Simulation summary

AlGa$_3$In$_2$N$_6$ in P31m | PET-OMat-S+D3(BJ) (machine-learned potential) | wavenumber of the lowest-lying optical phonon at the Brillouin zone centre (negative if imaginary) 117.7 1/cm